Calculated properties

| formula | system | method | remark | energy of the defect at the boundary minus that of the same defect in bulk TiSi2 [eV] |
|---|---|---|---|---|
| diffusion of the Si self-interstitial along the coincidence interface of C54 TiSi2(001) with bcc Ta(110) | matched at 6:15 surface cells, rotated by 10.7°, Ta strained by 1.6% and 0.2%, with a the shortest axis and c the longest | r2SCAN meta-GGA | this method missed its lab check; an idealized interface; metastable, as the host can rebuild around the defect | -1.77 |